First-principles data

PW6B95-D3(BJ)//ωB97X-D3(BJ) run on the gas-phase ligand exchange GeH4 + Zn(C2H5)2 → GeH3CH2CH3 + ZnH(C2H5) (remark: not checked against measurements) finished: reaction enthalpy at 298 K = -9.5 kJ/mol
ωB97M-V//PBE0-D3(BJ) in PySCF run on gas-phase reaction Al(CH3CH(CH3)O)(N(CH3)2)2 → Al(N(CH3)2)2 + CH3CH(CH3)O (remark: not checked against measurements) finished: reaction enthalpy at 298 K = 494.5 kJ/mol
r²SCAN-D4//ωB97X-D3(BJ) run on exchange reaction MoO2Br2(g) + Al(C2H5)3(g) → MoO2(C2H5)Br(g) + Al(C2H5)2Br(g) (remark: not checked against measurements) finished: reaction enthalpy at 298 K = -57.1 kJ/mol
RPBE//PBE0-D3(BJ) run on gas-phase reaction ZnI2 → ZnI + I finished: reaction enthalpy at 298 K = 270.3 kJ/mol
CCSD(T)//ωB97X-D3(BJ) run on gas-phase reaction MoOCl4 + HI → MoOCl3I + HCl (remark: the same calculation in ωB97M-V missed its lab check on transition metals' reaction enthalpies) finished: reaction enthalpy at 298 K = -7.5 kJ/mol
r²SCAN-D4//PBE0-D3(BJ) run on gas-phase reaction SiMe(OMe)3 + H2O → Si(OH)(OMe)3 + CH4 finished: reaction enthalpy at 298 K = -114.2 kJ/mol
ωB97M-V//PBE0-D3(BJ) run on gas-phase reaction Sn(tBu)(NMe2)3 + H2O → Sn(NMe2)3(OH) + isobutane (remark: not checked against measurements) finished: reaction enthalpy at 298 K = -49.6 kJ/mol, Gibbs energy of reaction at 298 K and 1 bar = -61 kJ/mol, Gibbs energy of reaction at 500 K and 1 bar = -69 kJ/mol, Gibbs energy of reaction at 700 K and 1 bar = -77 kJ/mol
r²SCAN-D4//PBE0-D3(BJ) run on gas-phase reaction ZnH(SH) → Zn + H2S (remark: not checked against measurements) finished: reaction enthalpy at 298 K = 93.5 kJ/mol
r²SCAN+rVV10//PBE0-D3(BJ) run on the gas-phase reaction CH3CHCHCCH → CH3CHCCCH + H (remark: not checked against measurements) finished: reaction enthalpy at 298 K = 387.2 kJ/mol
r²SCAN-D4//ωB97X-D3(BJ) run on gas-phase reaction C6H5NH2 + Si(OH)(OSiH3)3 → H2O + Si(OSiH3)3(NHC6H5), second reactant: a molecular model of a lone silanol; surface modeled: silica (remark: not checked against measurements) finished: reaction enthalpy at 298 K = 37.8 kJ/mol
r²SCAN-D4//PBE0-D3(BJ) run on the gas-phase reaction TiCpEt3 → TiCpHEt2 + C2H4 (remark: not checked against measurements) finished: reaction enthalpy at 298 K = 123.0 kJ/mol
PBE0-D3(BJ) run on gas-phase reaction (CH3)3CNH2 → CH3C(CH3)NH2 + CH3 finished: reaction enthalpy at 298 K = 323.3 kJ/mol, reaction entropy at 298 K and 1 bar = 180 J/(mol K)
RPBE//PBE0-D3(BJ) run on gas-phase reaction Al(CH3O)Cl2 → Al(CH3O)Cl + Cl (remark: not checked against measurements) finished: reaction enthalpy at 298 K = 447.6 kJ/mol
r²SCAN-D4//PBE0-D3(BJ) run on gas-phase reaction EtCpH → EtCp + H, EtCpH: 1-ethylcyclopentadiene (remark: not checked against measurements) finished: reaction enthalpy at 298 K = 317.5 kJ/mol
optB88-vdW//PBE0-D3(BJ) run on gas-phase reaction CH3CHCCCH2 → CH2CCCH + CH3 (remark: not checked against measurements) finished: reaction enthalpy at 298 K = 340.1 kJ/mol
r²SCAN-D4//PBE0-D3(BJ) run on gas-phase reaction La(acac)3 + H2O → La(OH)(acac)2 + Hacac, acac: acetylacetonato (remark: not checked against measurements) finished: reaction enthalpy at 298 K = 76.7 kJ/mol
PBE0-D3(BJ) run on gas-phase reaction Zn(OtBu)2 + H2O → Zn(OH)(OtBu) + tBuOH (remark: not checked against measurements) finished: reaction enthalpy at 298 K = 1.3 kJ/mol, reaction entropy at 298 K and 1 bar = 38 J/(mol K)
r²SCAN-D4//PBE0-D3(BJ) run on gas-phase reaction cyclo[C(CH3)CH2CH2CH2CH2CH] → cyclo[C(CH3)CCHCH2CH2CH2] + H2 (remark: not checked against measurements) finished: reaction enthalpy at 298 K = 286.8 kJ/mol
CCSD(T)//ωB97X-D3(BJ) run on gas-phase reaction ZrCl4 + N2H4 → Zr(NH2NH)Cl3 + HCl (remark: the same calculation in ωB97M-V missed its lab check on transition metals' reaction enthalpies) finished: reaction enthalpy at 298 K = 11.2 kJ/mol
PW6B95-D3(BJ)//ωB97X-D3(BJ) run on gas-phase reaction Si(CH3)3(OCH3) + cyclo[OSiH2OSiH2] → Si(CH3)3(OSiH2OSiH2OCH3), second reactant: a molecular model of a siloxane ring of two Si; surface modeled: silica (remark: not checked against measurements) finished: reaction enthalpy at 298 K = -151.9 kJ/mol
ωB97M-V//PBE0-D3(BJ) run on gas-phase reaction TeEt2 → TeHEt + C2H4 (remark: not checked against measurements) finished: reaction enthalpy at 298 K = 97.4 kJ/mol, Gibbs energy of reaction at 298 K and 1 bar = 48 kJ/mol, Gibbs energy of reaction at 500 K and 1 bar = 14 kJ/mol, Gibbs energy of reaction at 700 K and 1 bar = -21 kJ/mol
PBE0-D3(BJ) run on gas-phase reaction SiI3OCH(CH2N(CH3)2)(CH3) → SiIOCH(CH2N(CH3)2)(CH3) + I2 (remark: not checked against measurements) finished: reaction enthalpy at 298 K = 219.9 kJ/mol, reaction entropy at 298 K and 1 bar = 151 J/(mol K)
ωB97M-V//ωB97X-D3(BJ) run on gas-phase abstraction Ir(MeCp)(chd) + NH2 → Ir(cyclo[CH2CHCHCHCHCH])(MeCp) + NH3, chd: 1,3-cyclohexadiene (remark: this method missed its lab check on transition metals' reaction enthalpies) finished: reaction enthalpy at 298 K = -70.8 kJ/mol, Gibbs energy of reaction at 100 °C and 1 bar = -73.6 kJ/mol, Gibbs energy of reaction at 200 °C and 1 bar = -74.6 kJ/mol, Gibbs energy of reaction at 300 °C and 1 bar = -75.7 kJ/mol, Gibbs energy of reaction at 400 °C and 1 bar = -76.8 kJ/mol
ωB97M-V//ωB97X-D3(BJ) run on exchange reaction SiF4(g) + AlCl3(g) → SiClF3(g) + AlCl2F(g) (remark: not checked against measurements) finished: reaction enthalpy at 298 K = 29.7 kJ/mol, Gibbs energy of reaction at 100 °C and 1 bar = 21.7 kJ/mol, Gibbs energy of reaction at 200 °C and 1 bar = 19.5 kJ/mol, Gibbs energy of reaction at 300 °C and 1 bar = 17.2 kJ/mol, Gibbs energy of reaction at 400 °C and 1 bar = 15.0 kJ/mol
PBE0-D3(BJ) run on gas-phase reaction B(OEt)3 → B(OH)(OEt)2 + C2H4 (remark: not checked against measurements) finished: reaction enthalpy at 298 K = 69.3 kJ/mol, reaction entropy at 298 K and 1 bar = 171 J/(mol K)
ωB97M(2)//PBE0-D3(BJ) run on gas-phase reaction Ru(dmpd)2 → Ru(dmpd) + dmpd, dmpd: 2,4-dimethylpentadienyl (remark: not checked against measurements; far from the other functionals) finished: reaction enthalpy at 298 K = 506.0 kJ/mol
PBE0-D3(BJ)//ωB97X-D3(BJ) run on exchange reaction MoI4(g) + SiH2Cl2(g) → MoClI3(g) + SiH2ClI(g) (remark: not checked against measurements) finished: reaction enthalpy at 298 K = 23.8 kJ/mol
ωB97M-V//PBE0-D3(BJ) run on gas-phase reaction SiCl3CH2CHCH2 → CH2CHCH2Cl + SiCl2 (remark: not checked against measurements) finished: reaction enthalpy at 298 K = 302.4 kJ/mol
CCSD(T)//PBE0-D3(BJ) run on gas-phase reaction SiCl3OC(CH3)(CHC(CH3)(O)) → SiCl3OC(CH3)(CHC(CH2)(O)) + H (remark: not checked against measurements) finished: reaction enthalpy at 298 K = 385.4 kJ/mol
ωB97M-V//PBE0-D3(BJ) run on the gas-phase reaction Nb(OtBu)5 + H2O → Nb(OH)(OtBu)4 + tBuOH (remark: not checked against measurements) finished: reaction enthalpy at 298 K = 4.1 kJ/mol, Gibbs energy of reaction at 298 K and 1 bar = -8 kJ/mol, Gibbs energy of reaction at 500 K and 1 bar = -18 kJ/mol, Gibbs energy of reaction at 700 K and 1 bar = -29 kJ/mol
r²SCAN-D4//PBE0-D3(BJ) run on gas-phase reaction Fe(acac)2 + H2O → Fe(OH)(acac) + Hacac, acac: acetylacetonato (remark: not checked against measurements) finished: reaction enthalpy at 298 K = 107.8 kJ/mol
CCSD(T)//ωB97X-D3(BJ) run on exchange reaction NbI5(g) + Al(CH3)3(g) → Nb(CH3)I4(g) + Al(CH3)2I(g) (remark: not checked against measurements) finished: reaction enthalpy at 298 K = -32.2 kJ/mol